Simulation summary

[RPBE] substitutional Tl at the Σ9 (221)[1-10] symmetric tilt grain boundary of fcc Au, 0 K tensile test normal to the grain boundary with no lateral cell relaxation, one Tl atom for every 0.51 nm² of boundary, 76-site bicrystal model measuring 5.8 Å in its narrowest direction with a boundary every 13 Å (remark: not checked against measurements; the boundary with Tl rearranged before its highest stress): relative change in theoretical tensile strength from the clean GB = -20.2 %
[DFT-PBEsol] interstitial C at the Σ5 (210)[001] symmetric tilt grain boundary in fcc Cu, 0 K tensile test normal to the grain boundary with no lateral cell relaxation, one C atom for every 0.14 nm² of boundary, 30-site bicrystal model measuring 3.6 Å in its narrowest direction with a boundary every 12 Å (remark: not checked against measurements; too small to tell from the scatter between runs): relative change in theoretical tensile strength from the clean GB = 7.5 %
[DFT-PBEsol] Ga substituting for Al at the Σ9 (221)[1-10] symmetric tilt grain boundary in fcc Al, one Ga atom per 0.48 nm² of boundary, pulled along its normal at 0 K with the lateral lattice held, 80-site bicrystal 5.6 Å across at its narrowest with boundaries 14 Å apart (remark: not checked against measurements; the boundary with Ga gave way in part first, so it may depend much on the loading steps; the clean boundary gave way in part first, so it may depend much on the loading steps; too small to tell from the scatter between runs): relative change in theoretical tensile strength from the clean GB = 4.7 %